DFT results

| Crystal | Space group | Case | Theory | Remark | Result |
|---|---|---|---|---|---|
| Pca2_1 ZrO2:(Al,Ce) with 6.25% Al and 3.12% Ce on the cation sublattice and 1.56% charge-compensating V_O on the O sublattice | - | zero pressure, one Zr29Al2CeO63 SQS | HSE06 | not checked against measurements | cell length a 5.266 angstrom; cell length b 5.051 angstrom; lattice parameter c 5.069 angstrom |
| reaction Ni(dmap)2* → Ni(CH3N(CH3)CHCH(CH3)O)(dmap)* + H* on Ni/Si-terminated NiSi(111) precovered with 2.6 Si per nm² | - | 1.54 nm² cell, dmap: 1-dimethylamino-2-propoxide | RPBE//rev-vdW-DF2 | it binds differently on the clean surface | ΔE_a,app (covered − clean), with gas-phase reference states 0.46 eV |
| polar orthorhombic (Pca21) ZrO2 with Mg on 3.12% of the cation sites and compensating vacancies on 1.56% of the O sites | - | (001) film at -3% biaxial strain, one quasi-random Zr31MgO63 cell, single domain, axis 1 the long one and 3 along the polarization as counted from fluorite | LDA | not checked against measurements | piezoelectric stress coefficient e31 0.39 C m⁻²; piezoelectric stress coefficient e32 -2.21 C m⁻²; piezoelectric stress coefficient e15 0.15 C m⁻²; piezoelectric stress coefficient e24 1.10 C m⁻² |
| the second transition state in the aqueous cleavage of the In-As bond of In(OH)2(H2O)-AsH2 (a cluster model of InAs) by acid hydrolysis with H3O⁺ | - | 3 further explicit waters, etchant at 1 mol/L, hydrolysis; at this point: In-As breaks | B3LYP-D4/C-PCM | - | In-As bond distance (bond to the leaving group) 3.515 angstrom; imaginary frequency magnitude 77 cm^-1 |
| the reaction CHCHCHCHC* + O* → CCHCHCHC* + OH* on Co(0001) | - | - | r2SCAN+rVV10//rev-vdW-DF2 | not checked against measurements | Δ_rE for separately adsorbed species -0.18 eV |
| CuAu-type In0.5Ga0.5As | - | C substituting for As paired with H in an interstitial position (C_As–H_i), q = 0, mostly random alloy modeled by alternating In/Ga (001) layers | r2SCAN | - | Bader partial charge q on one gallium atom lying 2.2 Å from the defect center 0.84 e; q_Bader(In) averaged over 2 atoms 2.4 Å from the defect center 0.83 e; Bader partial charge q on one gallium atom lying 2.9 Å from the defect center 0.64 e; q_Bader(As) averaged over 2 atoms 3.8 Å from the defect center -0.70 e; q_Bader(As) averaged over 2 atoms 3.9 Å from the defect center -0.69 e; q_Bader(As) averaged over 2 atoms 4.1 Å from the defect center -0.70 e |
| HF2⁻-induced Si–O scission of Si(NH2)(OH)2-OSiH3 (SiON cluster model) in water | - | 3 added explicit waters, c(etchant) = 1 mol/L, along the associative path | LC-ωPBE-D3(BJ)/SMD//B3LYP-D4 | this method missed its lab check | Gibbs free energy of the reactant complex relative to the separated reactants at 25 °C 10.9 kJ mol⁻¹; Gibbs energy of activation Δ‡G for TS1 measured from the isolated reactants (formation of the Si-F bond, 25 °C) 41.8 kJ mol⁻¹; Gibbs free energy at 25 °C of adduct intermediate Int1 referenced to the infinitely separated reactants -23.2 kJ mol⁻¹; Gibbs energy of the Si–F bond-forming transition state (TS2) at 25 °C measured from the reactants at infinite separation 29.8 kJ mol⁻¹; G(INT2, adduct) − G(separated reactants) at 25 °C -15.2 kJ mol⁻¹; Gibbs free energy of TS3 (Si-O bond cleavage) relative to the separated reactants at 25 °C 43.8 kJ mol⁻¹ |
| Si0.5Ge0.5(100)-(2×1), with one H on each dimer atom versus amorphous HfO2 with 6.7 OH per nm² | - | initial uptake of tetrakis(dimethylamido)hafnium after the inhibitor butanethiol (100 Pa; a layer with a one-molecule gap in each cell wherever it stays), partial pressure of the precursor: 10 Pa | transition-state theory on ωB97M-V//r2SCAN+rVV10 (no better than guessing on published processes) | r2SCAN+rVV10 missed its lab check on sticking probabilities; first steps on ideal surfaces, not a film's selectivity; one patch of a glass that a learned potential made; this approach missed its lab check on selectivity; uptake on H-terminated SiGe may be too low; uptake on HfO2 is rough | log10 of the uptake rate on H-terminated SiGe over that on HfO2 (150 °C) -4.4; log10 of the uptake rate on H-terminated SiGe over that on HfO2 (250 °C) -4.8; log10 of the uptake rate on H-terminated SiGe over that on HfO2 (350 °C) -4.9 |
| CuAl | C2/m, no. 12 | Si substituting for Cu (SiCu), Cu site with multiplicity 2 and Wyckoff letter a, axes chosen so that β = 125° | LAK + defect scattering theory | not checked against measurements | Tr(Δρ_0)/(3c) (c → 0) 7.44 μΩ cm per at.% |
| amorphous mixed oxide of indium, gallium and zinc in the atomic proportions 1:3:2 | - | Ga atom (bonded to 5 O; 3.46 Å from the defect) at interstitial H (charge -1; as H on metal; nearest metals Ga at 1.6 Å, Zn at 1.8 Å, Ga at 3.0 Å, Ga at 3.3 Å and Zn at 3.4 Å) | r2SCAN | not checked against measurements; a learned potential made the glass; usually not the lowest form at this charge; without the cell's charged background, about 0.2 eV higher per unit of positive charge; with the core hole its sign may differ | ΔE_B(Ga 1s, initial state) with respect to the pristine-film Ga average -0.25 eV; initial-state Ga 1s core-level binding energy shift relative to the same atom in the defect-free structure 0.02 eV |
| WZ GaN(0001) between W-terminated WN(0001) plates with no voltage across them | - | 8 cation planes thick, NiAs-type WN strained to fit the film, single domain, planes counted from the interface that the polarization points away from | r2SCAN+rVV10 | not checked against measurements; an interface reacted | average cation charge from Bader analysis in cation layer 1 1.57 e; average cation charge from Bader analysis in cation layer 2 1.61 e; average cation charge from Bader analysis in cation layer 3 1.62 e; average cation charge from Bader analysis in cation layer 4 1.62 e; average cation charge from Bader analysis in cation layer 5 1.62 e; average cation charge from Bader analysis in cation layer 6 1.62 e |
| alpha-Al2O3 | R-3c | interstitial N, charge 0, spin 1/2, about C1 symmetry, nucleus: Al with 5 O at 1.80 to 2.00 Å and 1 N at 2.04 Å, 2.04 Å from the atom with the most spin | PBEsol on HSE06 geometries | - | ²⁷Al nuclear quadrupole coupling constant (NQCC) -3.86 MHz; Voronoi spin population of the atom 0.031 electrons |